Li2TiIr2ZnGa2 [P-4m2], 193Ir Mössbauer spectrum | r2SCAN | quadrupole splitting (Ir) 0.50 mm/s | field gradient Vzz (Ir) 2.83 ×10²¹ V/m² | field gradient's asymmetry (Ir) 1
RhIrAl4 [C2/m], 193Ir Mössbauer spectrum | r2SCAN | quadrupole splitting (Ir) -2.92 mm/s | field gradient Vzz (Ir) -18.6 ×10²¹ V/m² | field gradient's asymmetry (Ir) 0.32
Ti₄CrSb₂ [I4/mcm] | r2SCAN | mean spins by Hirshfeld partitioning (Cr) 0.81 μB
Ag₄Au₄Sn [I4/mmm], gold-197 Mössbauer spectra | r2SCAN | quadrupole splitting (Au) -0.32 mm/s | field gradient Vzz (Au) -3.00 ×10²¹ V/m² | field gradient's asymmetry (Au) 0.20
W₃Ta gate on a-SiO₂ | r2SCAN (remark: a learned potential made the glass) | unrelaxed work of separation 1.925 J/m²
Sr8PdZn2 [C2/m] | r²SCAN+rVV10 | states at Fermi level 0.77 per eV per atom | unenhanced Sommerfeld coefficient 19.9 mJ/(mol K²)
Bi2Ge3Te6 [R-3m], holes | HSE06 with spin–orbit coupling | Seebeck coefficient at 300 K (doping 1e+21 per cm³) 40 μV/K
Sr₃Pt₂Zn₉ [Immm] | r2SCAN | field gradient Vzz (Pt) 20.9 ×10²¹ V/m² | field gradient's asymmetry (Pt) 0.36
Mg₂CdZnO₄ [I4̄2m], vanadium at the Mg position | r²SCAN with HSE06 band edges (remark: further charges may be stable) | zero phonon line (electron capture at charge +3) 1.77 eV
Na [Im-3m] | revTPSS | bulk modulus 8 GPa; vs expt.: bulk modulus = 6.3 GPa (bcc)
SrMnRuAs₂ [I4̄m2] | r²SCAN with spin–orbit coupling | orbital moments (spins along [−0.05 0 1], Mn) 0.028 μB | orbital moments (spins along [−0.05 0 1], As) 0.004 μB | orbital moments (spins along b, Mn) 0.024 μB
Sr8CuGa2 [C2/m] | r2SCAN | field gradient Vzz (Cu) 1.70 ×10²¹ V/m² | field gradient's asymmetry (Cu) 0.93 | quadrupole coupling size (Cu) 9.05 MHz | highest NQR line (Cu) 5.14 MHz | field gradient Vzz (Ga) -5.05 ×10²¹ V/m² | field gradient's asymmetry (Ga) 0.67